CaNiSi$_{4}$O$_{10}$ in P2, No. 3 by r2SCAN+U shifted to the HSE06 gap -> refractive index at long wavelengths 1.62, electronic permittivity 2.64, refractive index at 589 nm 1.64, birefringence at long wavelengths 0.019, birefringence at 589 nm 0.023, Abbe number 55